Calculated properties

Task: estimate the LDA result for polar o-HfO2 with 6.25% of the cations replaced by Er and 1.56% of the O sites left vacant as compensation ((111) layer, 0% biaxial strain, one quasi-random Hf30Er2O63 structure, lowest polarization-inversion path found with no constraint on the path, 32 formula units) (remark: not checked against measurements).
Answer: switching barrier E_b 51.0 meV per formula unit

Q: What does r2SCAN give for wurtzite-structure ZnO containing 4.17 at.% lithium and 4.17 at.% scandium relative to total cations (stress-free, one Zn44Li2Sc2O48 SQS, homogeneous ferroelectric reversal along the path through the layered-hexagonal nonpolar reference) (remark: not checked against measurements)?
A: The switching barrier E_b is 90.8 meV per formula unit, the energy offset of the reversed-polarization state from the starting state, without dopant migration is -0.1 meV per formula unit and the P_s = ΔP/2 along the c axis is 83.3 μC/cm2.

Q: What does HSE06 on r²SCAN+rVV10 geometries give for polar orthorhombic (Pca21) HfO2 with Sc on 9.38% of the cation sites and P on 9.38% of the cation sites (zero external stress, single Hf26Sc3P3O64 SQS cell, lowest-lying free (unconstrained) switching path found, 32-f.u. cell) (remark: not checked against measurements; the saddle is unconfirmed; may be too low)?
A: The switching barrier E_b is 82.0 meV per formula unit.

Q: What does HSE06 on r²SCAN+rVV10 geometries give for polar o-HfO2 with 6.25% of the cations replaced by In and 1.56% of the O sites left vacant as compensation ((111)-oriented film at 0% epitaxial strain, biaxial, one Hf30In2O63 special quasirandom structure, uniform switching through the t-phase) (remark: not checked against measurements)?
A: The switching barrier E_b is 63.3 meV per formula unit.

Task: estimate the HSE06 on r²SCAN+rVV10 geometries result for polar orthorhombic (Pca21) ZrO2 with Sr on 3.12% of the cation sites and W on 3.12% of the cation sites (cell relaxed to zero stress, single Zr30SrWO64 SQS, all units switched together via the tetragonal structure) (remark: not checked against measurements).
Answer: switching barrier E_b 30.5 meV per formula unit

Task: estimate the r2SCAN result for polar orthorhombic (Pca21) ZrO2 with Ti on 12.5% of the cation sites ((001) film at 0% biaxial strain, one quasi-random Zr28Ti4O64 cell, uniform polarization reversal with the polar and spacer layers swapping roles) (remark: not checked against measurements).
Answer: switching barrier E_b 22.5 meV per formula unit, energy offset of the reversed-polarization state from the starting state, without dopant migration -2.4 meV per formula unit and P_s = ΔP/2 along the c axis 42.7 μC/cm2

Task: estimate the r2SCAN result for wurtzite AlN with Mg on 16.7% of the cation sites and Hf on 16.7% of the cation sites ((0001) film at -1% biaxial strain, one quasi-random Al32Mg8Hf8N48 cell, uniform polarization reversal through the layered hexagonal structure) (remark: not checked against measurements).
Answer: switching barrier E_b 331.8 meV per formula unit, energy offset of the reversed-polarization state from the starting state, without dopant migration -5.8 meV per formula unit and P_s = ΔP/2 along the c axis 122.6 μC/cm2

Q: What does PBEsol give for wurtzite-structure AlN containing 8.33 at.% calcium and 8.33 at.% hafnium relative to total cations (uniform switching path through layered-hexagonal, (0001) film, ε_biax = +1%, one quasirandom Al40Ca4Hf4N48 cell) (remark: not checked against measurements)?
A: The switching barrier E_b is 256.9 meV per formula unit, the energy offset of the reversed-polarization state from the starting state, without dopant migration is 13.4 meV per formula unit and the P_s = ΔP/2 along the c axis is 115.8 μC/cm2.

Q: What does PBEsol give for polar orthorhombic (Pca21) ZrO2 with Ca on 6.25% of the cation sites and Nb on 12.5% of the cation sites (zero external stress, single Zr26Nb4Ca2O64 SQS cell, lowest-lying free (unconstrained) switching path found, 32-f.u. cell) (remark: not checked against measurements)?
A: The switching barrier E_b is 20.9 meV per formula unit.

Q: What does PBEsol give for polar o-ZrO2 with 3.12% of the cations replaced by Zn and 1.56% of the O sites left vacant as compensation ((111)-oriented film at 0% epitaxial strain, biaxial, one Zr31ZnO63 special quasirandom structure, uniform switching through the t-phase) (remark: not checked against measurements)?
A: The switching barrier E_b is 29.0 meV per formula unit, the energy offset of the reversed-polarization state from the starting state, without dopant migration is 7.4 meV per formula unit and the P_s = ΔP/2 along the c axis is 49.5 μC/cm2.

Q: What does r2SCAN give for wurtzite AlN with Sr on 8.33% of the cation sites and Hf on 8.33% of the cation sites (stress-free, one quasi-random Al40Sr4Hf4N48 cell, lowest unconstrained path found for polarization reversal in 48 formula units) (remark: not checked against measurements)?
A: The switching barrier E_b is 71.5 meV per formula unit.

Q: What does HSE06 on r²SCAN+rVV10 geometries give for ferroelectric orthorhombic (Pca2_1) ZrO2 with 3.12% uncompensated oxygen vacancies (per O site) (film normal (111), 0% biaxial strain, Zr32O62 supercell, collective polarization reversal by polar-spacer layer role swap) (remark: not checked against measurements)?
A: The switching barrier E_b is 41.6 meV per formula unit.